Calculated properties

According to harmonic transition-state theory on RPBE//rev-vdW-DF2, the reaction Ni(tmeda)Cl2* + Al(CH3)2Cl* → Ni(tmeda)Cl* + Al(CH3)2Cl2* on Al/Ni-terminated NiAl(110) (tmeda: tetramethylethylenediamine) (remark: the path may rise further; only an estimate, as no saddle converged; further bonds break past the saddle) has a log10 of the forward rate constant in s⁻¹ (200 °C, per site at unit coverages) of 2.0, a log10 of the forward rate constant in s⁻¹ (300 °C, per site at unit coverages) of 3.6, a log10 of the forward rate constant in s⁻¹ (400 °C, per site at unit coverages) of 4.7 and a log10 of the backward rate constant in s⁻¹ (300 °C, per site at unit coverages) of -3.3.
At the harmonic transition-state theory on RPBE//rev-vdW-DF2 level, the reaction MoO2(NH)* → MoO(NH)* + O* on Mo/N-terminated β-Mo2N(001) (remark: the saddle has no imaginary mode on a rigid slab) shows a log10 of the forward rate constant in s⁻¹ (200 °C) of 3.0, a log10 of the forward rate constant in s⁻¹ (300 °C) of 4.8, a log10 of the forward rate constant in s⁻¹ (400 °C) of 6.0 and a log10 of the backward rate constant in s⁻¹ (300 °C, per site at unit coverages) of 7.3.
At the harmonic transition-state theory on RPBE//rev-vdW-DF2 level, the reaction Ir(cyclo[CCH2CH2CHCHCH2CH2CH])(MeCp)* → Ir(MeCp)* + cyclo[CCH2CH2CHCHCH2CH2CH]* on Ir(111) (remark: only an estimate, as no saddle converged) shows a log10 of the forward rate constant in s⁻¹ (200 °C) of -1.9, a log10 of the forward rate constant in s⁻¹ (300 °C) of 0.9, a log10 of the forward rate constant in s⁻¹ (400 °C) of 2.9 and a log10 of the backward rate constant in s⁻¹ (300 °C, per site at unit coverages) of -4.7.
At the harmonic transition-state theory on r²SCAN+rVV10//rev-vdW-DF2 level, the reaction Sc(acac)2* → Sc(CH3C(O)CHC(CH2)O)(acac)* + H* on Al/Sc-terminated Al3Sc(111) (acac: acetylacetonate) (remark: the same calculation in rev-vdW-DF2 missed its lab check on barriers) shows a log10 of the forward rate constant in s⁻¹ (200 °C) of 7.4, a log10 of the forward rate constant in s⁻¹ (300 °C) of 8.4, a log10 of the forward rate constant in s⁻¹ (400 °C) of 9.2 and a log10 of the backward rate constant in s⁻¹ (300 °C, per site at unit coverages) of 5.7.
At the harmonic transition-state theory on optB88-vdW//rev-vdW-DF2 level, the reaction Rh(acac)(cod)* → Rh(CH3C(O)CHC(CH2)O)(cod)* + H* on Rh(211) (acac: acetylacetonate, cod: 1,5-cyclooctadiene) (remark: the same calculation in rev-vdW-DF2 missed its lab check on barriers) shows a log10 of the forward rate constant in s⁻¹ (200 °C) of 7.5, a log10 of the forward rate constant in s⁻¹ (300 °C) of 8.4, a log10 of the forward rate constant in s⁻¹ (400 °C) of 9.0, a log10 of the backward rate constant in s⁻¹ (300 °C, per site at unit coverages) of -0.8 and a log10 of the reaction probability per collision from the gas (300 °C) of 0.0.
At the harmonic transition-state theory on rev-vdW-DF2 level, the reaction Mo(CO)2* → Mo(CO)* + CO* on Si-terminated tetragonal MoSi2(112) (remark: this method missed its lab check on barriers) shows a log10 of the forward rate constant in s⁻¹ (200 °C) of -3.9, a log10 of the forward rate constant in s⁻¹ (300 °C) of -1.0, a log10 of the forward rate constant in s⁻¹ (400 °C) of 1.0 and a log10 of the backward rate constant in s⁻¹ (300 °C, per site at unit coverages) of 9.5.
At the harmonic transition-state theory on rev-vdW-DF2 level, the reaction SiF₂CH₃(a) → SiFCH₃(a) + F(a) on PtSi(011), Si termination, b < a < c axis convention (remark: this method missed its lab check on barriers) shows a log10 of the forward rate constant in s⁻¹ (200 °C) of 6.3, a log10 of the forward rate constant in s⁻¹ (300 °C) of 7.3, a log10 of the forward rate constant in s⁻¹ (400 °C) of 8.1 and a log10 of the backward rate constant in s⁻¹ (300 °C, per site at unit coverages) of 7.1.
According to harmonic transition-state theory on r²SCAN+rVV10//rev-vdW-DF2, the reaction SiHF3* → SiF3* + H* on Si-terminated IrSi(011) (axes b < a < c) (remark: the same calculation in rev-vdW-DF2 missed its lab check on barriers) has a log10 of the forward rate constant in s⁻¹ (200 °C) of 11.5, a log10 of the forward rate constant in s⁻¹ (300 °C) of 11.5, a log10 of the forward rate constant in s⁻¹ (400 °C) of 11.5, a log10 of the backward rate constant in s⁻¹ (300 °C, per site at unit coverages) of -1.7 and a log10 of the reaction probability per collision from the gas (300 °C) of -1.1.
According to harmonic transition-state theory on r²SCAN+rVV10//rev-vdW-DF2, the reaction RuH(PF2)(PF3)* → Ru(PF2)(PF3)* + H* on Ru(0001) (remark: the same calculation in rev-vdW-DF2 missed its lab check on barriers) has a log10 of the forward rate constant in s⁻¹ (200 °C) of 11.3, a log10 of the forward rate constant in s⁻¹ (300 °C) of 11.7, a log10 of the forward rate constant in s⁻¹ (400 °C) of 11.9 and a log10 of the backward rate constant in s⁻¹ (300 °C, per site at unit coverages) of 8.7.
At the harmonic transition-state theory on r²SCAN+rVV10//rev-vdW-DF2 level, the reaction Ni(EtCp)* + H* → Ni* + EtCpH* on Ni(111) (EtCpH: 1-ethylcyclopentadiene) (remark: the same calculation in rev-vdW-DF2 missed its lab check on barriers; only an estimate, as no saddle converged) shows a log10 of the forward rate constant in s⁻¹ (200 °C, per site at unit coverages) of -1.7, a log10 of the forward rate constant in s⁻¹ (300 °C, per site at unit coverages) of 0.9, a log10 of the forward rate constant in s⁻¹ (400 °C, per site at unit coverages) of 2.7 and a log10 of the backward rate constant in s⁻¹ (300 °C, per site at unit coverages) of 10.4.
According to harmonic transition-state theory on r²SCAN+rVV10//rev-vdW-DF2, Ti(CH₃)Cl₂* + AlH₃Cl* -> TiH(CH₃)Cl₂* + AlH₂Cl* on γ-TiAl(110) with Al termination (remark: the same calculation in rev-vdW-DF2 missed its lab check on barriers; the energy of spin polarization is rev-vdW-DF2's; a bond is so stretched that an adsorbate may be little more than its pieces; no saddle, as the path falls straight to the products; the slab's lower magnetic state isn't used) has a log10 of the forward rate constant in s⁻¹ (200 °C, per site at unit coverages) of 13.0, a log10 of the forward rate constant in s⁻¹ (300 °C, per site at unit coverages) of 13.1 and a log10 of the forward rate constant in s⁻¹ (400 °C, per site at unit coverages) of 13.1.
At the harmonic transition-state theory on r²SCAN+rVV10//rev-vdW-DF2 level, the reaction SiClF2* → SiF2* + Cl* on Ni-terminated δ-Ni2Si(100) (axes b < a < c) (remark: the same calculation in rev-vdW-DF2 missed its lab check on barriers) shows a log10 of the forward rate constant in s⁻¹ (200 °C) of 8.1, a log10 of the forward rate constant in s⁻¹ (300 °C) of 9.0, a log10 of the forward rate constant in s⁻¹ (400 °C) of 9.5 and a log10 of the backward rate constant in s⁻¹ (300 °C, per site at unit coverages) of 9.1.
According to harmonic transition-state theory on rev-vdW-DF2, Si(CH₃)₂* → SiCH₃* + CH₃* on Co(0001) (remark: this method missed its lab check on barriers) has a log10 of the forward rate constant in s⁻¹ (200 °C) of 7.5, a log10 of the forward rate constant in s⁻¹ (300 °C) of 8.4, a log10 of the forward rate constant in s⁻¹ (400 °C) of 9.0 and a log10 of the backward rate constant in s⁻¹ (300 °C, per site at unit coverages) of 6.5.
According to harmonic transition-state theory on RPBE//rev-vdW-DF2, the elementary step Al(CH₃)₂Cl₂* → Al(CH₃)₂Cl* + Cl* at the Al/Ir-terminated (110) surface of IrAl has a log10 of the forward rate constant in s⁻¹ (200 °C) of 10.3, a log10 of the forward rate constant in s⁻¹ (300 °C) of 10.7, a log10 of the forward rate constant in s⁻¹ (400 °C) of 11.0 and a log10 of the backward rate constant in s⁻¹ (300 °C, per site at unit coverages) of 3.9.
At the harmonic transition-state theory on r²SCAN+rVV10//rev-vdW-DF2 level, the reaction Ti(CH3CH(CH3)O)4* + H* → Ti(CH3CH(CH3)O)3* + CH3CH(CH3)OH* on Si-terminated C49-TiSi2(021) (axes a < c < b) (remark: the same calculation in rev-vdW-DF2 missed its lab check on barriers; the saddle is only one stage's, and another may be higher; a lower path, on which other bonds change too, may exist; DFT didn't follow the whole path) shows a log10 of the forward rate constant in s⁻¹ (200 °C, per site at unit coverages) of -9.8, a log10 of the forward rate constant in s⁻¹ (300 °C, per site at unit coverages) of -5.7, a log10 of the forward rate constant in s⁻¹ (400 °C, per site at unit coverages) of -2.7 and a log10 of the backward rate constant in s⁻¹ (300 °C, per site at unit coverages) of 0.6.
At the harmonic transition-state theory on RPBE//rev-vdW-DF2 level, cleavage of chlorine from surface-bound Al(C₂H₅)Cl, with Al(C₂H₅) and Cl both staying adsorbed, on Al₃Ta(110) terminated by aluminum (remark: no saddle was found on the path) shows a log10 of the forward rate constant in s⁻¹ (200 °C) of 9.3, a log10 of the forward rate constant in s⁻¹ (300 °C) of 10.1 and a log10 of the forward rate constant in s⁻¹ (400 °C) of 10.7.
At the harmonic transition-state theory on optB88-vdW//rev-vdW-DF2 level, the reaction CNH* → CN* + H* on Al/Co-terminated CoAl(110) (remark: the same calculation in rev-vdW-DF2 missed its lab check on barriers) shows a log10 of the forward rate constant in s⁻¹ (200 °C) of 8.0, a log10 of the forward rate constant in s⁻¹ (300 °C) of 8.9, a log10 of the forward rate constant in s⁻¹ (400 °C) of 9.6 and a log10 of the backward rate constant in s⁻¹ (300 °C, per site at unit coverages) of 3.9.
According to harmonic transition-state theory on rev-vdW-DF2, cyclo[CH₂CH₂CH₂CHCH₂CH₂CHCH]* → cod* + H* on Cu(111) (cod: 1,5-cyclooctadiene) (remark: this method missed its lab check on barriers) has a log10 of the forward rate constant in s⁻¹ (200 °C) of 7.7, a log10 of the forward rate constant in s⁻¹ (300 °C) of 8.7, a log10 of the forward rate constant in s⁻¹ (400 °C) of 9.4 and a log10 of the backward rate constant in s⁻¹ (300 °C, per site at unit coverages) of 5.9.
According to harmonic transition-state theory on r²SCAN+rVV10//rev-vdW-DF2, the reaction TaNCl3* → TaNCl2* + Cl* on N-terminated ε-TaN(10-11) (remark: the same calculation in rev-vdW-DF2 missed its lab check on barriers) has a log10 of the forward rate constant in s⁻¹ (200 °C) of 12.3, a log10 of the forward rate constant in s⁻¹ (300 °C) of 12.3, a log10 of the forward rate constant in s⁻¹ (400 °C) of 12.3 and a log10 of the backward rate constant in s⁻¹ (300 °C, per site at unit coverages) of 5.3.
At the harmonic transition-state theory on rev-vdW-DF2 level, the elementary step CH₃CH₂CH₂CH₂* → CH₃CH₂CH₂CH* + H* at the N/Ti-terminated (100) surface of TiN (remark: this method missed its lab check on barriers) shows a log10 of the forward rate constant in s⁻¹ (200 °C) of -6.8, a log10 of the forward rate constant in s⁻¹ (300 °C) of -3.4, a log10 of the forward rate constant in s⁻¹ (400 °C) of -1.0 and a log10 of the backward rate constant in s⁻¹ (300 °C, per site at unit coverages) of 7.8.
At the harmonic transition-state theory on rev-vdW-DF2 level, cleavage of hydrogen from surface-bound C₂H₆, with C₂H₅ and H both staying adsorbed, on Al₃Ti(110) terminated by aluminum (remark: this method missed its lab check on barriers) shows a log10 of the forward rate constant in s⁻¹ (200 °C) of -4.0, a log10 of the forward rate constant in s⁻¹ (300 °C) of -1.4, a log10 of the forward rate constant in s⁻¹ (400 °C) of 0.5, a log10 of the backward rate constant in s⁻¹ (300 °C, per site at unit coverages) of 3.9 and a log10 of the reaction probability per collision from the gas (300 °C) of -13.5.
According to harmonic transition-state theory on RPBE//rev-vdW-DF2, the reaction Ru(OH)* → Ru* + OH* on Al-terminated RuAl(100) has a log10 of the forward rate constant in s⁻¹ (200 °C) of 8.1, a log10 of the forward rate constant in s⁻¹ (300 °C) of 8.7, a log10 of the forward rate constant in s⁻¹ (400 °C) of 9.2 and a log10 of the backward rate constant in s⁻¹ (300 °C, per site at unit coverages) of 7.1.
According to harmonic transition-state theory on RPBE//rev-vdW-DF2, the dissociation of adsorbed Si₂Cl₆ into adsorbed SiCl₂SiCl₃ and Cl on Ni/Si-terminated NiSi(111) at a preadsorbed Si coverage of 2.6 nm⁻² (simulation cell of 1.16 nm² in the surface plane) (remark: the reactant is unbound in this method, so this means little) has a log10 of the forward rate constant in s⁻¹ (200 °C) of 3.9, a log10 of the forward rate constant in s⁻¹ (300 °C) of 5.4 and a log10 of the forward rate constant in s⁻¹ (400 °C) of 6.4.
At the harmonic transition-state theory on optB88-vdW//rev-vdW-DF2 level, cyclo[CCHCHCHCH](ads) → CHCHCHCCH(ads) on the Si-terminated (111) surface of NiSi₂ (remark: the same calculation in rev-vdW-DF2 missed its lab check on barriers) shows a log10 of the forward rate constant in s⁻¹ (200 °C) of -6.1, a log10 of the forward rate constant in s⁻¹ (300 °C) of -2.7, a log10 of the forward rate constant in s⁻¹ (400 °C) of -0.3 and a log10 of the backward rate constant in s⁻¹ (300 °C) of 3.2.
According to harmonic transition-state theory on rev-vdW-DF2, the reaction CH2CHCHC* → CHCHCHC* + H* on Si-terminated Mo3Si(110) (remark: this method missed its lab check on barriers) has a log10 of the forward rate constant in s⁻¹ (200 °C) of 5.9, a log10 of the forward rate constant in s⁻¹ (300 °C) of 7.1, a log10 of the forward rate constant in s⁻¹ (400 °C) of 7.9 and a log10 of the backward rate constant in s⁻¹ (300 °C, per site at unit coverages) of 8.3.
According to harmonic transition-state theory on RPBE//rev-vdW-DF2, the reaction CHCCH* + O* → CHCC* + OH* on the Mo(111) surface has a log10 of the forward rate constant in s⁻¹ (200 °C, per site at unit coverages) of 1.6, a log10 of the forward rate constant in s⁻¹ (300 °C, per site at unit coverages) of 3.7, a log10 of the forward rate constant in s⁻¹ (400 °C, per site at unit coverages) of 5.1 and a log10 of the backward rate constant in s⁻¹ (300 °C, per site at unit coverages) of 4.3.
According to harmonic transition-state theory on r²SCAN+rVV10//rev-vdW-DF2, the reaction AlCpCl2* → AlCpCl* + Cl* on Al-terminated θ-CuAl2(001) (remark: the same calculation in rev-vdW-DF2 missed its lab check on barriers; the saddle has no imaginary mode on a rigid slab) has a log10 of the forward rate constant in s⁻¹ (200 °C) of 8.0, a log10 of the forward rate constant in s⁻¹ (300 °C) of 8.4, a log10 of the forward rate constant in s⁻¹ (400 °C) of 8.7, a log10 of the backward rate constant in s⁻¹ (300 °C, per site at unit coverages) of 8.9 and a log10 of the reaction probability per collision from the gas (300 °C) of 0.0.
At the harmonic transition-state theory on r²SCAN+rVV10//rev-vdW-DF2 level, the CH₃C(CH₂)CH₃_ads → CH₃C(CH₂)CH₂_ads + H_ads step on the Ru/Si-terminated surface of CsCl-type RuSi(110) (remark: the same calculation in rev-vdW-DF2 missed its lab check on barriers) shows a log10 of the forward rate constant in s⁻¹ (200 °C) of 4.2, a log10 of the forward rate constant in s⁻¹ (300 °C) of 5.6, a log10 of the forward rate constant in s⁻¹ (400 °C) of 6.6, a log10 of the backward rate constant in s⁻¹ (300 °C, per site at unit coverages) of 5.8 and a log10 of the reaction probability per collision from the gas (300 °C) of -3.8.
According to harmonic transition-state theory on optB88-vdW//rev-vdW-DF2, the reaction W(Cp)* → W* + (Cp)* on W(110) (remark: the same calculation in rev-vdW-DF2 missed its lab check on barriers; no saddle, and the path may rise further) has a log10 of the forward rate constant in s⁻¹ (200 °C) of 9.1, a log10 of the forward rate constant in s⁻¹ (300 °C) of 9.5, a log10 of the forward rate constant in s⁻¹ (400 °C) of 9.8 and a log10 of the backward rate constant in s⁻¹ (300 °C, per site at unit coverages) of 10.8.
According to harmonic transition-state theory on optB88-vdW//rev-vdW-DF2, the HfSi(210) surface reaction CHNH* → HCN* + H* (Si-terminated slab, cell edges b < c < a) (remark: the same calculation in rev-vdW-DF2 missed its lab check on barriers) has a log10 of the forward rate constant in s⁻¹ (200 °C) of 0.7, a log10 of the forward rate constant in s⁻¹ (300 °C) of 2.9, a log10 of the forward rate constant in s⁻¹ (400 °C) of 4.5 and a log10 of the backward rate constant in s⁻¹ (300 °C, per site at unit coverages) of 3.9.
At the harmonic transition-state theory on RPBE//rev-vdW-DF2 level, CH₃CH* → CH₃* + CH* over the Si-terminated (011) facet of RhSi (MnP-type structure, b < a < c) shows a log10 of the forward rate constant in s⁻¹ (200 °C) of -8.0, a log10 of the forward rate constant in s⁻¹ (300 °C) of -4.3, a log10 of the forward rate constant in s⁻¹ (400 °C) of -1.7 and a log10 of the backward rate constant in s⁻¹ (300 °C, per site at unit coverages) of -3.3.
According to harmonic transition-state theory on RPBE//rev-vdW-DF2, the TiSi(210) surface reaction SiCl₂* → SiCl* + Cl* (Si-terminated slab, cell edges b < c < a) has a log10 of the forward rate constant in s⁻¹ (200 °C) of 11.1, a log10 of the forward rate constant in s⁻¹ (300 °C) of 11.4, a log10 of the forward rate constant in s⁻¹ (400 °C) of 11.6, a log10 of the backward rate constant in s⁻¹ (300 °C, per site at unit coverages) of 10.4 and a log10 of the reaction probability per collision from the gas (300 °C) of 0.0.